Calculated properties

Q: What does DFT-r2SCAN give for a neutral Ni vacancy in Ni3Ge (space group P63/mmc) (24-atom cell)?
A: The mean outward shift of the defect site's first shell of neighbours is -0.030 Å and the largest shift of a host atom is 0.057 Å.